First-principles data

When the (10-10) face of KRhTe2 (potassium rhodium telluride) (No. 164) (10.6 Å slab) is calculated with DFT-r2SCAN, the surface energy per unit area is 0.43 J m-2.

We ran DFT-PBEsol on the (0001) surface of TaGe2 (P6222) (11.2 Å film) and found that its surface energy per unit area is 2.04 J m-2.

When the (010) face of LuWO4 (lutetium tungsten oxide) (No. 13) (5.5 Å slab) is calculated with PET-OMat-S (machine-learned potential), the surface energy per unit area is 0.65 J m-2.

We ran MEAM (force field) on the (100) face of Co3Cu4 intermetallic (No. 107) (5.0 Å slab) (remark: doubtful: the cells may differ in a second way, such as a distortion that only some of them made, so their differences needn't come from the stated change) and found that its surface energy per unit area is 1.54 J m-2.

When the (001) face of Pt8Sn intermetallic (No. 139) (4.0 Å slab) is calculated with DFT-PBEsol, the surface energy per unit area is 1.97 J m-2.

We ran PET-OMAD-S (machine-learned potential) on the (110) face of Ti8Nb intermetallic (No. 139) (18.4 Å slab) and found that its surface energy per unit area is 1.56 J m-2.

When the (100) face of Pd7Ni5 intermetallic (No. 12) (5.4 Å slab) is calculated with DFT-r2SCAN, the surface energy per unit area is 1.76 J m-2.

We ran r2SCAN+rVV10 on the (0001) face of Cu2Sn3 intermetallic (No. 194) (6.3 Å slab) (remark: doubtful: it includes the strain energy of another functional's geometry) and found that its surface energy per unit area is 0.92 J m-2.